DFT results

Compound	System	Functional	Remark	Bond distance R(S–H) [Å]	Bond distance R(S–C) [Å]	S–Ti bond length to the surface [Å]	Vertical distance above the highest heavy atom of the adsorbate-free surface [Å]
hydroxylated anatase TiO2(001), with 4.7 terminal OH per nm²	S atom (bonded to H and C, and to Ti of the surface) of intact adsorbed HexSH, coverage 0.78 per nm²	r2SCAN+rVV10	the real surface's full reconstruction is left out	1.34	1.83	2.74	1.0